With HISS, we obtain for nitrogen substituting for oxygen near the interface of amorphous Al2O3 on amorphous In3GaZn2O8 (2.4 Å into the amorphous In3GaZn2O8 from interface 1, at a site bonded to 2 Ga + 1 Zn, Fermi level at the VBM of amorphous In3GaZn2O8, against N2 molecules and O2 molecules) (remark: one site in one model; not checked against measurements) a defect formation energy E_f for q = 0 of 4.62 eV and a defect formation energy E_f for q = -1 of 7.56 eV.
With r2SCAN+rVV10//rev-vdW-DF2, we obtain for Rh(C2H4)2Cp adsorbed on Rh(211) precovered with 7.3 CO per nm² (1.78 nm² cell) (remark: the same calculation in rev-vdW-DF2 missed its lab check on clean surfaces; the slab's lower magnetic state isn't used) a formation energy (against Rh(C2H4)2Cp(g)) of -2.22 eV and an adsorption energy relative to that on the clean surface (positive = destabilized) of 1.28 eV.
Calculations on the Mo(NH2)(PF3) adsorbate on the mixed molybdenum/nitrogen termination of beta-Mo2N(001) with RPBE//rev-vdW-DF2 (remark: the same calculation in rev-vdW-DF2 missed its lab check; some starts fell apart, so it may be short-lived) yield a ΔEf (vs. Mo(s), HF(g), PH3(g), NH3(g), H2(g)) of -1.13 eV.
Calculations on interstitial O near the interface of amorphous HfO2 on amorphous InGa3Zn2O8 (3.1 Å into the amorphous HfO2 from interface 1, bonded to 1 Hf + 2 O at charge +2, bonded to 4 Hf at charge -2, Fermi level at the VBM of amorphous InGa3Zn2O8, against O2 molecules) with HISS (remark: one site in one model; its depth differs with its charge; not checked against measurements) yield a defect formation energy E_f for q = +2 of -3.58 eV.